Computed values

Crystal & Case & Theory & Remark & Result \\
\hline
amorphous InGaZnO$_4$ (quenching rate = 3 K/ps) containing one interstitial O$_2$ molecule & averaged over sites bordering voids & DD-PBE0 & a learned potential made the glass; not checked against measurements, and a related check on crystals missed & (0/-2) CTL below the CBM 0.94 eV; (0/-1) CTL below the CBM 1.05 eV; (-1/-2) CTL below the CBM 0.83 eV \\
one N atom replacing one O atom in amorphous Ga-Zn oxide (Ga:Zn atomic ratio 5:1) & in place of an O atom that had three Ga nearest neighbors at 1.83, 1.84 and 1.92 Å & HISS & a learned potential made the glass; not checked against measurements, and a related check on crystals missed; a single hole may be bound too weakly; one site in one model & (+1/0) CTL below the CBM 2.60 eV; (0/-1) CTL below the CBM 2.41 eV; (+1/0) CTL above the VBM 1.73 eV; (0/-1) CTL above the VBM 1.92 eV \\
N on O's site in amorphous In-Ga oxide (In:Ga = 3:1) & at an O site originally bonded to In at 2.14 Å, In at 2.19 Å, In at 2.28 Å & HSE06 & a learned potential made the glass; not checked against measurements, and a related check on crystals missed; a single hole may be bound too weakly; one site in one model & (+1/0) CTL below the CBM 0.04 eV; (0/-1) CTL below the CBM 0.52 eV; (+1/0) CTL above the VBM 2.33 eV; (0/-1) CTL above the VBM 1.85 eV \\
hydrogen interstitial defect in amorphous In-Ga-Zn oxide of metal composition In:Ga:Zn = 3:1:2 & averaged over sites & HSE06 (relaxed in HSE06) & a learned potential made the glass; not checked against measurements; the RPA puts such levels lower in energy; some of its traps are shallow in r2SCAN, and may ionise in a larger cell & (+1/-1) CTL below the CBM -0.89 eV \\
interstitial O in amorphous In-Ga-Zn oxide (In:Ga:Zn = 3:2:1) & at a site where it rests at charge 0 as a peroxide ion, with O bonded to Ga at 1.93 Å, In at 2.28 Å, and O bonded to In at 2.25 Å & HSE06 (relaxed in HSE06) & a learned potential made the glass; not checked against measurements, and a related check on crystals missed; one site in one model; a lower form of another sort isn't counted & (-1/-2) CTL below the CBM 1.69 eV; (-1/-2) CTL above the VBM 0.91 eV \\
one F atom replacing one O atom in amorphous In-Ga oxide (In:Ga atomic ratio 1:2) & O site, d(O–Ga) = 1.90, 1.90, 1.97 Å and d(O–In) = 2.54 Å in the defect-free cell & HISS & a learned potential made the glass; not checked against measurements; one site in one model; includes a lasting rearrangement of the glass & (+1/-1) CTL below the CBM -0.88 eV \\
oxygen interstitial defect in amorphous In-Ga-Zn oxide of metal composition In:Ga:Zn = 1:1:4 & at a site where it rests at charge 0 as a peroxide ion, with O bonded to Zn at 2.02 Å, Zn at 2.06 Å, In at 2.62 Å, and O bonded to Zn at 2.03 Å, Zn at 2.05 Å, Zn at 2.10 Å & HSE06 (relaxed in HSE06) & a learned potential made the glass; not checked against measurements, and a related check on crystals missed; the RPA puts such levels lower in energy; one site in one model & (0/-2) CTL below the CBM 0.72 eV \\
substitutional fluorine impurity (F_O) in amorphous In-Ga-Zn-O of composition In:Ga:Zn = 1:2:1 & O site with Ga–O = 1.84 Å, Zn–O = 1.92 Å and In–O = 2.10 Å before defect formation & DD-PBE0 & a learned potential made the glass; not checked against measurements; one site in one model & (+1/-1) CTL below the CBM -0.03 eV \\
oxygen interstitial defect in amorphous In-Ga-Zn oxide of metal composition In:Ga:Zn = 1:3:2 & at a site where it rests at charge 0 as a peroxide ion, with O bonded to Zn at 1.98 Å, Zn at 2.07 Å, and O bonded to Ga at 1.85 Å, Ga at 2.13 Å & r²SCAN & a learned potential made the glass; not checked against measurements, and a related check on crystals missed; a single hole may be bound too weakly; one site in one model; includes a lasting rearrangement of the glass & (0/-1) CTL below the CBM 1.04 eV; (-1/-2) CTL below the CBM 0.90 eV; (0/-1) CTL above the VBM 0.73 eV; (-1/-2) CTL above the VBM 0.88 eV \\
interstitial O$_2$ molecule in a-InZnO with In:Zn = 2:1 & averaged over sites bordering voids & r²SCAN & a learned potential made the glass; not checked against measurements, and a related check on crystals missed & (0/-2) CTL below the CBM 0.24 eV; (0/-1) CTL below the CBM 0.37 eV; (-1/-2) CTL below the CBM 0.10 eV \\
hydrogen interstitial defect in amorphous In-Ga-Zn oxide of metal composition In:Ga:Zn = 10:1:1 & averaged across samples & HSE06 (relaxed in HSE06) & a learned potential made the glass; not checked against measurements; the RPA puts such levels lower in energy; some of its traps are shallow in r2SCAN, and may ionise in a larger cell & (+1/-1) charge transition level below the conduction band minimum, between the most stable site of each charge state -1.07 eV \\